First-principles data

Task: estimate the MACE-MPA-0+D3(BJ) (machine-learned potential) result for ordered AlAs0.5P0.5 [P-4m2].
Answer: energy of mixing ΔE_mix (reference states: AlP and AlAs, both in space group F-43m) 5.605 meV per atom